We ran HSE06 on a 2D form of HfZrSe4 and found that its electron affinity is 4.92 eV.
When a 2D form of germanium selenide (biaxially strained in plane by -1.5%) is calculated with RPBE (remark: doubtful: it relaxed to a cell whose proportions differ from the given one's by over 8%), the electron affinity is 3.23 eV.
We ran HSE06@PBE on a 2D form of GaSbBr6 (biaxially strained in plane by +6%) and found that its electron affinity is 4.47 eV.
We ran optB86b-vdW on a 2D form of SnGeRhVS6 (remark: doubtful) and found that its electron affinity is 4.02 eV.
When a 2D form of WSSe (biaxially strained in plane by +1.5%) is calculated with rSCAN (remark: doubtful), the electron affinity is 3.81 eV.
We ran PBEsol on a sheet of GeS and found that its electron affinity is 3.33 eV.
We ran PBE on a 2D form of PbFI and found that its electron affinity is 4.26 eV.
We ran r²SCAN on a 2D form of AsP and found that its electron affinity is 3.91 eV.
We ran r²SCAN+D4 on a 2D form of gallium(II) sulfide (biaxially strained in plane by -1.2%) and found that its electron affinity is 3.43 eV.
When a sheet of MoSeTe (+1.2% uniaxial strain in its plane, at right angles to a shortest lattice vector) is calculated with HSE06@PBE, the electron affinity is 3.57 eV.
When a 2D form of boron nitride (biaxially strained in plane by +1.5%) is calculated with PBE, the electron affinity is 1.33 eV.
When a 2D form of tin disulfide is calculated with SCAN, the electron affinity is 5.18 eV.
We ran PBE+rVV10L on a 2D form of Ti2Cl3Br3 (remark: doubtful) and found that its electron affinity is 5.01 eV.
We ran RPBE on a 2D form of Pb2SSe (remark: doubtful) and found that its electron affinity is 2.71 eV.
When a 2D form of Bi2SeS2 is calculated with HSE06, the electron affinity is 3.67 eV.
We ran LAK on a 2D form of lead sulfide and found that its electron affinity is 2.45 eV.
We ran PBEsol on a 2D form of BiAs5Se2Te7 (remark: doubtful) and found that its electron affinity is 4.52 eV.
When a 2D form of In4Se3S (biaxially strained in plane by +0.8%) is calculated with PBEsol (remark: doubtful), the electron affinity is 4.56 eV.
We ran r²SCAN+D3(BJ) on a sheet of Sb2SeTe2 (+0.75% uniaxial strain along a shortest lattice vector) (remark: doubtful) and found that its electron affinity is 4.20 eV.
When a 2D form of Sn3PbS2Se2 (biaxially strained in plane by -1.5%) is calculated with optB88-vdW (remark: doubtful), the electron affinity is 3.25 eV.
We ran PBE on a 2D form of AlB3N2P2 (biaxially strained in plane by -3%) (remark: doubtful) and found that its electron affinity is 3.73 eV.
We ran PW91+U on a 2D form of nickel fluoride and found that its electron affinity is 4.14 eV.
When a 2D form of VSeTe (biaxially strained in plane by -0.5%) is calculated with PBE, the electron affinity is 5.04 eV.
We ran PBE+D3(BJ)+SOC on a 2D form of indium monoselenide and found that its electron affinity is 4.35 eV.
We ran LDA on a 2D form of gallium selenide (biaxially strained in plane by +1%) and found that its electron affinity is 4.07 eV.
We ran PBE+D3(BJ) on a sheet of SnSSe and found that its electron affinity is 5.28 eV.
We ran r²SCAN on a 2D form of tin selenide (remark: doubtful: it relaxed to a cell whose proportions differ from the given one's by over 8%) and found that its electron affinity is 3.25 eV.
When a 2D form of In3GaSe3S (biaxially strained in plane by +0.75%) is calculated with PBE, the electron affinity is 4.38 eV.
We ran PBEsol on a sheet of Sn3Ge5S4Se4 (+1% biaxial strain in its plane) (remark: doubtful) and found that its electron affinity is 4.00 eV.
We ran LDA on a 2D form of GaTeCl and found that its electron affinity is 4.27 eV.
When a 2D form of SnZrF6 (biaxially strained in plane by +1%) is calculated with HSE06@PBE, the electron affinity is 1.30 eV.
We ran PBE on a sheet of Bi2SbAsSe3Te3 (-2% biaxial strain in its plane) (remark: doubtful) and found that its electron affinity is 4.43 eV.